## amorphous Si–Ca–Y–O–N (28.5 at.% Si, 6.7 at.% Ca, 4.4 at.% Y, 40.5 at.% O and 19.9 at.% N)
r2SCAN+rVV10 results
remark: a learned potential made the glass
harmonic heat capacity (500 K): 0.845 J/(g K)
harmonic heat capacity (600 K): 0.895 J/(g K)

## amorphous Pb50Bi20Ba10Te20 oxide
r2SCAN+rVV10 results
remark: a learned potential made the glass; this method failed its lab check; its conductivities tend to be low
Allen-Feldman thermal conductivity (100 K): 0.197 W/(m K)
Allen-Feldman thermal conductivity (150 K): 0.239 W/(m K)
Allen-Feldman thermal conductivity (200 K): 0.269 W/(m K)
Allen-Feldman thermal conductivity (250 K): 0.289 W/(m K)
Allen-Feldman thermal conductivity (400 K): 0.319 W/(m K)
Allen-Feldman thermal conductivity (500 K): 0.328 W/(m K)

## amorphous Zr–W–O (26.2 at.% Zr, 5.4 at.% W and 68.5 at.% O)
r2SCAN+rVV10 results
remark: a learned potential made the glass
Cahill-Pohl minimum thermal conductivity at 300 K: 0.98 W/(m K)
Cahill-Pohl minimum thermal conductivity at high temperature: 1.1 W/(m K)
longitudinal speed of sound: 5.42 km/s
transverse speed of sound: 2.81 km/s

## amorphous Ti–W–Si–Nb–O (15.5 at.% Ti, 6.7 at.% W, 4.6 at.% Si, 3.7 at.% Nb and 69.5 at.% O)
r2SCAN+rVV10 results
remark: a learned potential made the glass
density: 4.46 g/cm³

## amorphous Ta–Al–O (18 at.% Ta, 14.8 at.% Al and 67.2 at.% O)
r2SCAN+rVV10 results
remark: a learned potential made the glass
density: 6.19 g/cm³

## amorphous Al58Hf42 oxide
r2SCAN+rVV10 results
remark: a learned potential made the glass; this method failed its lab check; its conductivities tend to be low
Allen-Feldman thermal conductivity at 300 K: 0.952 W/(m K)
thermal diffusivity at 300 K: 0.373 mm²/s

## amorphous Mg7Cu3
r²SCAN results
remark: a learned potential made the glass
harmonic heat capacity (500 K): 0.673 J/(g K)
harmonic heat capacity (600 K): 0.679 J/(g K)

## amorphous Si–Mg–Ca–O–N (25.9 at.% Si, 10.9 at.% Mg, 3.6 at.% Ca, 45.8 at.% O and 13.7 at.% N)
r2SCAN+rVV10 results
remark: a learned potential made the glass
harmonic heat capacity (100 K): 0.254 J/(g K)
harmonic heat capacity (150 K): 0.418 J/(g K)
harmonic heat capacity (200 K): 0.555 J/(g K)
harmonic heat capacity (250 K): 0.667 J/(g K)
harmonic heat capacity (300 K): 0.759 J/(g K)
harmonic heat capacity (400 K): 0.892 J/(g K)

## amorphous InGeTe (atomic ratio In:Ge:Te = 15:21:64)
r2SCAN+rVV10 results
remark: a learned potential made the glass
harmonic heat capacity (500 K): 0.216 J/(g K)
harmonic heat capacity (600 K): 0.217 J/(g K)

## amorphous Ge18As5Te40S37
r2SCAN+rVV10 results
remark: a learned potential made the glass; the alloy has partly unmixed
harmonic heat capacity (100 K): 0.203 J/(g K)
harmonic heat capacity (150 K): 0.244 J/(g K)
harmonic heat capacity (200 K): 0.268 J/(g K)
harmonic heat capacity (250 K): 0.281 J/(g K)
harmonic heat capacity (300 K): 0.290 J/(g K)
harmonic heat capacity (400 K): 0.299 J/(g K)

## amorphous Ta73Al27 oxide
r2SCAN+rVV10 results
remark: a learned potential made the glass
harmonic heat capacity (100 K): 0.136 J/(g K)
harmonic heat capacity (150 K): 0.203 J/(g K)
harmonic heat capacity (200 K): 0.256 J/(g K)
harmonic heat capacity (250 K): 0.297 J/(g K)
harmonic heat capacity (300 K): 0.329 J/(g K)
harmonic heat capacity (400 K): 0.372 J/(g K)

## amorphous Zn–Al–W–Mg–O (27.3 at.% Zn, 9.5 at.% Al, 4.3 at.% W, 2.2 at.% Mg and 56.7 at.% O)
r2SCAN+rVV10 results
remark: a learned potential made the glass
harmonic heat capacity (500 K): 0.582 J/(g K)
harmonic heat capacity (600 K): 0.602 J/(g K)